First-principles data

When an O atom (bonded to 1 In and 3 Ga; to 3 Ga without the defect; 2.70 Å from the defect) at an O vacancy holding one H (charge -1; as H on metal; the missing O was bonded to 2 In and 2 Ga; nearest metals In at 1.6 Å, In at 2.1 Å, Ga at 2.2 Å, Ga at 2.3 Å and Zn at 3.4 Å) in a-In–Ga–Zn–O with cation ratio In:Ga:Zn = 2:3:1 is calculated with HSE06 on r²SCAN geometries (remark: such values missed their lab check; a learned potential made the glass; metals trap two of the electrons, and in HSE06 such forms are almost never as stable as charge +1), the ¹⁷O C_Q is 3.62 MHz.
We ran LAK on r²SCAN geometries on an O atom (bonded to 2 Ga and 1 Zn; 2.73 Å from the defect) at interstitial H (charge -1; as H on metal; nearest metals Zn at 1.7 Å, Zn at 1.8 Å, Ga at 3.0 Å, Ga at 3.1 Å and Ga at 3.1 Å) in a-GaZnO (Ga:Zn = 1:1) (remark: such values missed their lab check; a learned potential made the glass; usually not the lowest form at this charge) and found that its ¹⁷O C_Q is -4.46 MHz.
We ran r²SCAN on an O atom (bonded to 3 Ga; 3.87 Å from the defect) at interstitial H (charge -1; as a hydroxyl; nearest metals Ga at 2.4 Å, Ga at 2.5 Å, Ga at 2.6 Å, Ga at 2.6 Å and Ga at 2.9 Å) in amorphous-phase Ga2O3 (remark: such values missed their lab check; a learned potential made the glass; metals trap two of the electrons; includes a lasting rearrangement of the glass) and found that its ¹⁷O C_Q is 5.20 MHz and its electric field gradient asymmetry parameter is 0.64.
When an O atom (bonded to 2 Ga and 1 Zn; 2.65 Å from the defect) at an O vacancy holding two H (charge 0; as two H on metals; the missing O was bonded to 3 Ga; nearest metals Ga at 1.8 Å, Ga at 2.1 Å, Ga at 2.2 Å, Zn at 3.4 Å and Ga at 3.5 Å) in a-GaZnO (Ga:Zn = 2:1) is calculated with HSE06 on r²SCAN geometries (remark: such values missed their lab check; a learned potential made the glass), the ¹⁷O C_Q is 5.56 MHz.
We ran LAK on r²SCAN geometries on an O atom (bonded to 1 In and 2 Ga; 2.66 Å from the defect) at an O vacancy holding one H (charge +1; as H on metal; the missing O was bonded to 3 Ga; nearest metals Ga at 1.6 Å, Ga at 2.8 Å, Ga at 2.9 Å, In at 3.1 Å and Ga at 3.5 Å) in amorphous In-Ga oxide (In:Ga = 1:2) (remark: such values missed their lab check; a learned potential made the glass) and found that its ¹⁷O C_Q is 4.75 MHz.
When an O atom (bonded to 2 In and 1 Ga; 3.85 Å from the defect) at an O vacancy (charge +2; the missing O was bonded to 2 In and 2 Ga; nearest metals Ga at 2.0 Å, Ga at 2.1 Å, In at 2.4 Å, In at 2.5 Å and Ga at 3.2 Å) in a-InGaO (In:Ga = 1:1) is calculated with r²SCAN (remark: such values missed their lab check; a learned potential made the glass), the ¹⁷O C_Q is 4.85 MHz and the electric field gradient asymmetry parameter is 0.59.
We ran LAK on r²SCAN geometries on an O atom (bonded to 1 In and 2 Ga; 2.97 Å from the defect) at interstitial H (charge -1; as a hydroxyl; nearest metals Ga at 2.4 Å, Ga at 2.5 Å, Ga at 2.5 Å, Ga at 2.7 Å and Ga at 2.8 Å) in a-InGaO (In:Ga = 1:5) (remark: such values missed their lab check; a learned potential made the glass; metals trap two of the electrons, and in HSE06 such forms are almost never as stable as charge +1) and found that its ¹⁷O C_Q is 4.78 MHz.
When an O atom (bonded to 2 In and 1 Zn; 2.79 Å from the defect) at an O vacancy holding two H (charge 0; as two H on metals; the missing O was bonded to 3 In; nearest metals In at 1.9 Å, In at 2.3 Å, In at 2.4 Å, Zn at 3.2 Å and Zn at 3.3 Å) in a-InZnO (In:Zn = 1:1) is calculated with LAK on r²SCAN geometries (remark: such values missed their lab check; a learned potential made the glass; includes a lasting rearrangement of the glass), the ¹⁷O C_Q is 4.93 MHz.
We ran LAK on r²SCAN geometries on an O atom (bonded to 3 In and 1 Ga at 1.87 to 2.43 Å) in a-InGaO (In:Ga = 2:1) (undefected host, quenched structure no. 8) (remark: such values missed their lab check; a learned potential made the glass) and found that its ¹⁷O C_Q is -2.88 MHz.
We ran LAK on r²SCAN geometries on an O atom (bonded to 4 In; 1.98 Å from the defect) at an O vacancy holding one H (charge -1; as H on metal; the missing O was bonded to 3 In; nearest metals In at 1.7 Å, In at 2.0 Å, In at 2.3 Å, In at 2.9 Å and Zn at 3.4 Å) in a-InZnO (In:Zn = 5:1) (remark: such values missed their lab check; a learned potential made the glass; the structure isn't a minimum in HSE06; it may ionize in a larger cell; metals trap two of the electrons, and in HSE06 such forms are almost never as stable as charge +1) and found that its ¹⁷O C_Q is -1.71 MHz.
We ran HSE06 on r²SCAN geometries on an O atom (bonded to 1 In, 1 Ga and 2 Zn; 3.39 Å from the defect) at an O vacancy (charge 0; the missing O was bonded to 4 Zn; nearest metals Zn at 1.6 Å, Zn at 1.6 Å, Zn at 1.7 Å, Zn at 2.1 Å and Ga at 3.5 Å) in a-In–Ga–Zn–O with cation ratio In:Ga:Zn = 5:1:6 (remark: such values missed their lab check; a learned potential made the glass) and found that its ¹⁷O C_Q is -1.54 MHz.
When an O atom (bonded to 2 In and 2 Zn; 3.15 Å from the defect) at an O vacancy holding two H (charge 0; as two H on metals; the missing O was bonded to 1 In and 2 Zn; nearest metals Zn at 2.0 Å, In at 2.0 Å, Zn at 2.3 Å, In at 3.2 Å and Ga at 3.5 Å) in a-In–Ga–Zn–O with cation ratio In:Ga:Zn = 3:1:2 is calculated with LAK on r²SCAN geometries (remark: such values missed their lab check; a learned potential made the glass), the ¹⁷O C_Q is 2.50 MHz.